Within DFT (r2SCAN), rhombohedral Mg₄CdPbBi₂ intermetallic (space group R3m) is found to have a formation energy of -0.19 eV/atom.
Ti4Ga (space group I4/m) was studied in DFT (r2SCAN), where its formation energy equals -0.24 eV/atom.
trigonal cobalt molybdenum nitride (CoMo₃N₄) (space group P3̄m1) (spin polarization neglected) was studied in DFT-PBE, where its formation energy equals -0.26 eV/atom.
Within DFT (r2SCAN), monoclinic Na₂Fe(SO₄)₂ (space group C2) is found to have a formation energy of -1.70 eV/atom.
Within DFT (r2SCAN), hexagonal scandium iridium boride (ScIr₃B₄) (space group P6₃/m) is found to have a formation energy of -0.63 eV/atom.
Within DFT (r2SCAN), monoclinic LiGd₂BeAl₂ intermetallic (space group C2/m) is found to have a formation energy of -0.21 eV/atom.
tetragonal rubidium scandium fluoride (Rb₂ScF₅) (space group P4/mmm) was studied in r2SCAN+rVV10, where its formation energy equals -3.68 eV/atom.
hexagonal sodium aluminum tin oxide (NaAlSnO₄) (space group P6̄) was studied in DFT (r2SCAN), where its formation energy equals -2.35 eV/atom.
Within DFT (r2SCAN), monoclinic lead iron oxide (Pb₂Fe₃O₈) (space group C2/m) is found to have a formation energy of -1.33 eV/atom.
Within r2SCAN+U, Na7Cr2Cl11 (space group C2) is found to have a formation energy of -1.81 eV/atom.
tetragonal barium yttrium oxide (Ba₃Y₂O₆) (space group I4/mmm) was studied in DFT (r2SCAN), where its formation energy equals -3.24 eV/atom.
trigonal Ta₂TeSe₂S (space group P3m1) was studied in rev-vdW-DF2, where its formation energy equals -0.75 eV/atom.
Within DFT (r2SCAN), Sm2O2Se (space group P-3m1) is found to have a formation energy of -3.37 eV/atom.
Within DFT (r2SCAN), monoclinic Li₃Fe₃Te₂O₁₂ (space group P2) is found to have a formation energy of -1.59 eV/atom.
Within HSEsol, Rb3Lu(PO4)2 (space group P-3m1) is found to have a formation energy of -2.74 eV/atom.
Within DFT-PBE, rhombohedral lithium chromium selenide (LiCrSe₂) (space group R3̄m) is found to have a formation energy of -0.83 eV/atom.
cubic CeNi₄Pb intermetallic (space group F4̄3m) was studied in DFT (r2SCAN), where its formation energy equals -0.22 eV/atom.
Within r2SCAN+rVV10, RbScF4 (space group Cmc21) is found to have a formation energy of -3.91 eV/atom.
Within r2SCAN+D3, tetragonal potassium vanadium oxide (K₃VO₄) (space group I4̄2m) is found to have a formation energy of -2.34 eV/atom.
Within DFT (r2SCAN), trigonal lithium scandium beryllium phosphide (LiScBeP₂) (space group P3m1) is found to have a formation energy of -0.98 eV/atom.
tetragonal barium copper oxide (Ba₂CuO₄) (space group I4/mmm) was studied in r2SCAN+rVV10, where its formation energy equals -2.01 eV/atom.
cubic thallium neptunium oxide (TlNpO₃) (space group Pm3̄m) was studied in DFT (r2SCAN), where its formation energy equals -2.54 eV/atom.
Within r2SCAN+U, triclinic Li₆Ni₁₃Si₆O₃₂ (space group P1̄) is found to have a formation energy of -1.90 eV/atom.
Cs3RbO2 (space group Pm) was studied in DFT (r2SCAN), where its formation energy equals -1.05 eV/atom.